Computed values

With LDA, we obtain for Al₂GaP₂Sb (100) [I4̄m2, No. 119] (6.0 Å thin film) (remark: doubtful) a vacuum work function of 5.11 eV. With HSEsol+SOC, we obtain for the (010) surface of V5Ge [Cmmm] (12.2 Å film) a vacuum work function of 4.95 eV. Calculations on α2-AlTi₃ (101̄0) (4.9 Å thin film) with HSE06 (remark: doubtful) yield a vacuum work function of 3.52 eV. Calculations on Pb₂Pt (100) [I4/mcm, No. 140] (7.0 Å thin film) with PBEsol yield a vacuum work function of 3.55 eV. With vdW-DF, we obtain for CuHf₄Zn (110) [P4/mmm, No. 123] (6.7 Å thin film) a vacuum work function of 3.56 eV. Calculations on CoPt₈ (110) [I4/mmm, No. 139] (5.8 Å thin film) with r2SCAN yield a vacuum work function of 5.55 eV. Calculations on AlBaCu₂ (112̄0) [R3̄m, No. 166] (12.8 Å thin film) with r2SCAN yield a vacuum work function of 2.93 eV. Calculations on MoV₈ (101) [I4/mmm, No. 139] (8.5 Å thin film) with r2SCAN yield a vacuum work function of 3.88 eV. With HSE06, we obtain for Ge₂PdRuSr (100) [I4̄m2, No. 119] (4.2 Å thin film) a vacuum work function of 3.89 eV. With PBEsol, we obtain for the (10-10) surface of LaZrPd2Sb2 [P-3m1] (7.9 Å film) a vacuum work function of 4.41 eV. With HSE06, we obtain for the (001) surface of YScSi [I4/mmm] (7.6 Å film) a vacuum work function of 2.57 eV. Calculations on CuIn₄ (001) [P4/nbm, No. 125] (11.5 Å thin film) with SG4 yield a vacuum work function of 3.76 eV.